First-principles data

compound	case	method	remark	result
Si-O bond breaking by HF2⁻(aq) in SiO2 modeled as a Si(OSiH3)2(OH)-OH cluster	3 additional explicit H₂O, etchant at 1 mol L⁻¹, associative reaction path	DLPNO-CCSD(T)/CBS//B3LYP-D4 plus ωB97M-V/SMD solvation	this method missed its lab check; in ωB97M-V/SMD it lies below a neighboring minimum, so is no barrier from that side	Gibbs energy of the third transition state relative to the separated reactants (Si-O breaks, 25 °C) 30.8 kJ/mol
wet-etch step in which HCl in water breaks the In-As bond of the InAs cluster model InCl2(H2O)-AsH2	via initial addition of the incoming ligand to the metal, 1 M etchant as a preformed complex, 3 added explicit waters	LC-ωPBE-D3(BJ)/SMD//B3LYP-D4	this method missed its lab check; in ωB97M-V/SMD it lies below a neighboring minimum, so is no barrier from that side; the vibrations don't confirm a saddle; includes the metal's uptake of water; the metal may hold too few waters	Gibbs energy of the third transition state relative to the separated reactants (In-As breaks, 25 °C) -9.4 kJ/mol